Simulation summary

Within HSE06-D3(BJ)//r2SCAN+rVV10, the etch step (*Ge)(*GeH)2GeH + H2O(g) + NH3(g) → (*Ge)(*GeH)2Ge(OH) + H2(g) + NH3(g) (H2O replacing H, with NH3 as the proton's relay) on slab of Ge(110) whose top-layer atoms are each capped with one H (A_cell = 1.36 nm²) (remark: not checked against measurements) is found to have a co-adsorption energy of both molecules before reaction (negative if bound) of -0.57 eV, a reaction energy (from the separated reactants to the separated products) of 0.09 eV, a reaction energy (from the separated reactants to the adsorbed products, before desorption) of -0.23 eV and a desorption energy of both gaseous products of 0.32 eV.
The etch step (*Si)GeF3 + HF(g) + H2O(g) → *SiH + GeF4(g) + H2O(g) (HF breaking the last Ge-Si back bond, with H2O as the proton's relay; once the site has reacted with 2 HF) on Si0.5Ge0.5(100) (2×1) reconstruction with one H on each atom of the dimers (starting geometry around one Ge atom: Ge-F bonds of 1.72, 1.74 and 1.74 Å, Ge-Si bond of 2.39 Å, in a cell of 1.22 nm²) was studied in r2SCAN+rVV10 (remark: not checked against measurements; one random arrangement of the alloy), where its co-adsorption energy of both molecules before reaction (negative if bound) equals -0.91 eV, its reaction energy (from the separated reactants to the separated products) equals 0.25 eV, its reaction energy (from the separated reactants to the adsorbed products, before desorption) equals 0.09 eV and its desorption energy of both gaseous products equals 0.17 eV.